First-principles data

| crystal | space group | case | method | net magnetic moment of the simulation cell (spin only) [μB] | largest atomic spin magnetic moment [μB] |
|---|---|---|---|---|---|
| anatase-type ZrO2 | I41/amd | N substituting for O, 1 in 20 | DFT (LDA) | 1 | 0.480 |